Calculated properties

PET-OMat-S (machine-learned potential) run on C₂N₂TaZr₃ (R3̄m, #166) finished: shear modulus (Hill average) = 154.7 GPa, Young's modulus (Hill average) = 384.2 GPa, elastic constant C11 = 445.3 GPa, elastic constant C12 = 134.6 GPa, elastic constant C13 = 162.1 GPa, elastic constant C33 = 421.9 GPa
rev-vdW-DF2 run on MoPtSe₃Te (Pm, #6) finished: volume = 22.2 Å³/atom
DFT (PBEsol) run on AgAu₂Sn₄ (R3̄m, #166) finished: density of states within about 0.2 eV of the Fermi level = 0.397 states/eV per atom
MS1 run on Ba₂BrGaO₃ (P4/nmm, #129) finished: energy of formation = -2.44 eV/atom
HSE06+D3(BJ) run on GePTe₂Zr₂ (P4̄m2, #115), in the unit cell of Zr₂GeAsTe₂ finished: calculated band gap = 0.00 eV
TM run on AlKSSe (P1̄, #2), P1̄ ordering, 43% unlike pairs finished: mean electron mass = 0.31 m_e
DFT (PBEsol) run on O₆PbSn₂Sr (I4̄2m, #121), (100) plane strained biaxially by +1.5% finished: onset of strong absorption (10 per μm) = 3.245 eV, reflectance at 589 nm = 19.67 %, refractive index at 589 nm = 2.594, extinction coefficient at 589 nm = 0.013, refractive index at 193 nm = 1.942, extinction coefficient at 193 nm = 1.259
rVV10 run on CoGeMn₂ (P4/mmm, #123) finished: density of states within about 0.2 eV of the Fermi level = 0.788 states/eV per atom, mean Fermi velocity = 2.150 10⁵ m/s, spin polarisation near the Fermi level = -33.12 %, shear modulus (Hill average) = 92.85 GPa, Young's modulus (Hill average) = 237.8 GPa, elastic constant C11 = 256.8 GPa
r2SCAN+D3(BJ) run on Au₂H₈Sn (P1̄, #2), -0.8% strain applied along the [100] axis (remark: doubtful: the average over energy may be far from the value at the Fermi level itself, and can even change the other way) finished: density of states within about 0.4 eV of the Fermi level = 0.035 states/eV per atom
r2SCAN meta-GGA run on beta-beryllium oxide, (100) plane strained biaxially by +1% finished: mean electron mass = 0.57 m_e
SCAN+rVV10 run on AsBa₂Cu₂P (P6̄m2, #187), +3% (101̄0) biaxial strain, out-of-plane dimension fixed finished: calculated band gap = 0.00 eV
r2SCAN meta-GGA run on BrClMg₄P₂ (I4̄, #82) finished: density = 2.204 g/cm³, mean distance to the nearest neighbour = 2.498 Å, lattice constant a = 5.819 Å, lattice constant c = 12.22 Å, mean distance from the Mg site to its 2 nearest neighbours = 2.428 Å